LuPd4 (space group I4/m)
functional: HISS
computed E_gap: 0.00 eV

RbSc5Te2Se6 (space group Cm)
functional: DFT (PBEsol)
computed E_gap: 0.39 eV

CdSn4Te5 (space group I4/m), (100)-oriented surface, 9.8 Å thin film
functional: hybrid DFT (HSE06)
computed E_gap: 0.42 eV

Y2HfP3 (space group I4/mmm), (110)-oriented surface, 13.6 Å thin film
functional: hybrid DFT (HSE06)
computed E_gap: 0.00 eV